DFT results

When the CdNa₂GeO₄ (100) surface (I4̄) (12.8 Å thick film) is calculated with PBEsol, the E_vac − E_VBM is 5.9 eV.
We ran PBEsol on the orthorhombic CsO₄I (001) surface (21.6 Å thick film) and found that its E_vac − E_VBM is 7.3 eV.
When the (010) surface of InAlTe3 (Cc) (12.9 Å film) is calculated with HSE06, the E_vac − E_VBM is 5.5 eV.
When the HgCu₂GeSSe₃ (010) surface (Cm) (4.0 Å thick film) is calculated with r2SCAN, the E_vac − E_VBM is 5.9 eV.
We ran LDA on the (100) surface of InGa2As2Sb (I-4m2) (10.5 Å film) and found that its E_vac − E_VBM is 4.7 eV.
When the ordered Cd₀.₂₅Hg₀.₇₅Se₀.₅Te₀.₅ (112̄0) surface (R3m) (4.5 Å thick film) is calculated with LDA, the E_vac − E_VBM is 5.4 eV.
When the (100) surface of Li2BaGeO4 (I-42m) (5.4 Å film) is calculated with BEEF-vdW, the E_vac − E_VBM is 5.7 eV.
We ran LDA on the Mg₂GeO₄ (010) surface (Pbam) (4.5 Å thick film) and found that its E_vac − E_VBM is 5.8 eV.
When the SnCdK₂S₄ (100) surface (I4̄) (7.2 Å thick film) is calculated with LDA, the E_vac − E_VBM is 5.5 eV.
When the SbAlTe₃ (010) surface (P2₁/m) (8.1 Å thick film) is calculated with EV93, the E_vac − E_VBM is 4.9 eV.
When the (11-20) surface of BaCaAs2 (P-6m2) (14.2 Å film) is calculated with HSE06, the E_vac − E_VBM is 2.9 eV.
When the Zn₃Se₂Te (010) surface (Cc) (6.1 Å thick film) is calculated with PBEsol, the E_vac − E_VBM is 5.6 eV.
When the pyrite-type MgTe₂ (110) surface (Pa3̄) (5.0 Å thick film) is calculated with PBEsol, the E_vac − E_VBM is 5.0 eV.
We ran MS1 on a sheet of GeGaSbSe (P3m1) (2 layers) (remark: doubtful) and found that its E_vac − E_VBM is 5.0 eV.
We ran r2SCAN on the PbLi₂O₃ (010) surface (C2/c) (4.6 Å thick film) and found that its E_vac − E_VBM is 5.3 eV.
When the SnPbSe₂ (100) surface (P4/nmm) (8.5 Å thick film) is calculated with PBEsol, the E_vac − E_VBM is 4.4 eV.
We ran LDA on an ultrathin sheet of Sb₂STe₂ (R3̄m) (layer count 1) and found that its E_vac − E_VBM is 5.1 eV.
We ran r²SCAN+rVV10 on the SnAg₂SSe₂ (010) surface (Cmc2₁) (10.9 Å thick film) and found that its E_vac − E_VBM is 5.7 eV.
We ran PBEsol on a (112̄0) slab of InCdPSe (~8 Å thick, indexed on the ordered crystal's axes, outermost P replaced by Sb) and found that its E_vac − E_VBM is 5.1 eV.
When the SrGeF₆ (001) surface (Fm3̄m) (12.6 Å thick film) is calculated with r²SCAN+rVV10, the E_vac − E_VBM is 9.2 eV.
We ran vdW-DF-cx on an ultrathin sheet of Te₂As₂S (R3̄m) (2L) and found that its E_vac − E_VBM is 4.9 eV.
When the BaKSb (112̄0) surface (P6₃/mmc) (8.9 Å thick film) is calculated with AM05, the E_vac − E_VBM is 2.2 eV.
When a sheet of Sb6SeTe8 (C2/m) (1 layer) is calculated with HISS, the E_vac − E_VBM is 5.3 eV.
We ran PBEsol+D3(BJ) on the neutral point defect v_{Si} in a sheet of SiTe₂ (supercell size: 24 atoms) and found that its E_vac − E_VBM is 5.0 eV.